rev-vdW-DF2 gives CO₂_ads on iridium (100) (remark: this method missed its lab check) a surface binding energy of the adsorbate, Eb (negative if bound) of -0.30 eV and a formation energy taking H₂O(g), CH₄(g) and H₂(g) as reference states of 1.68 eV.

rev-vdW-DF2 predicts that Si₃H₈ adsorbed on silicon-terminated NiSi₂(111) after deposition of 15.6 at./nm² of silicon (surface cell area 1.15 nm²) (remark: this method missed its lab check on clean surfaces) has a surface binding energy of the adsorbate, Eb (negative if bound) of -0.45 eV and a ΔE_ads relative to the clean surface (positive = weaker adsorption) of 0.08 eV.

ωB97M-V//r2SCAN+rVV10 gives SiH3(NMe2) adsorbed on bare tetragonal SrTiO3(001), TiO2-ended (0.83 intact molecules per nm²) (remark: not checked against measurements; the real surface's reconstruction is left out) an adsorption energy, negative when adsorption is favourable of -2.45 eV.

rev-vdW-DF2 predicts that Me2NH/Re(0001) (clean surface) (0.95 intact molecules per nm²) (remark: the same calculation in r2SCAN+rVV10 missed its lab check) has an adsorption energy, negative when adsorption is favourable of -1.34 eV.

rev-vdW-DF2 gives OH on clean IrO₂(110) (0.83 intact molecules per nm²) (remark: the same calculation in r2SCAN+rVV10 missed its lab check; the thin slab distorts) an adsorption energy, negative when adsorption is favourable of -3.57 eV.

optB88-vdW//rev-vdW-DF2 gives Rh(acac)(cod) adsorbed on Rh(111) precovered with 7.6 O per nm² (1.57 nm² cell, acac: acetylacetonate, cod: 1,5-cyclooctadiene) (remark: the same calculation in rev-vdW-DF2 missed its lab check on clean surfaces; the layer rearranges into a higher form than its reference, and a lower one may exist; the layer has a lower arrangement that the search missed; the search may have missed a lower arrangement of the layer) a surface binding energy of the adsorbate, Eb (negative if bound) of -1.95 eV and a ΔE_ads relative to the clean surface (positive = weaker adsorption) of 0.79 eV.

optB88-vdW//rev-vdW-DF2 gives Ni(EtCp)2 adsorbed on Ni/Si-terminated NiSi(111) precovered with 3.9 CH3 per nm² (surface cell area 1.54 nm²) (remark: the same calculation in rev-vdW-DF2 missed its lab check on clean surfaces) a surface binding energy of the adsorbate, Eb (negative if bound) of -1.71 eV and a ΔE_ads relative to the clean surface (positive = weaker adsorption) of 0.50 eV.

r2SCAN+rVV10 predicts that CH3CH2OH adsorbed on clean NiO(100) (0.73 intact molecules per nm²) (remark: not checked against measurements; no Hubbard U) has an adsorption energy, negative when adsorption is favourable of -0.96 eV.